First-principles data

HSE06 hybrid DFT gives Zn on In's site in Mg2InPN4 in Pmn21 (remark: further charges may be stable) an acceptor level (1−/0) above E_v of 0.53 eV and an acceptor level (1−/0) below E_c of 2.68 eV. r²SCAN+rVV10 with HSE06 band edges predicts that tin replacing indium in In₂GaF₅ in No. 15 (remark: further charges may be stable) has a donor level (0/1+) above E_v of 2.01 eV and a donor level (0/1+) below E_c of 0.90 eV.